Simulation summary

Compound & Space group & Case & Theory & Result \\
\hline
Hg1 Mg1 S2 & P3m1, #156 & +2% [0001] uniaxial strain & SevenNet-l3i5 (machine-learned potential) & energy relative to the unstrained cell 1.892 meV/atom; uniaxial stress, positive in tension 1.227 GPa \\
Ge1 O6 Si2 & C2, #5 & +1% [100] uniaxial strain & PBE & energy relative to the unstrained cell 0.271 meV/atom; uniaxial stress, positive in tension 0.641 GPa \\
Ge11 Si4 Sn1 & Pm, #6 & -1% biaxial strain parallel to (010) & MACE-MPA-0 (machine-learned potential) & energy relative to the unstrained cell 2.210 meV/atom; mean in-plane stress, positive in tension -1.530 GPa \\
rhombohedral AgBiSe2 & R-3m & +2.4% biaxial strain in the (11-20) plane, other dimensions held & SevenNet-0 (machine-learned potential) & energy relative to the unstrained cell 10.62 meV/atom; mean in-plane stress, positive in tension 2.638 GPa \\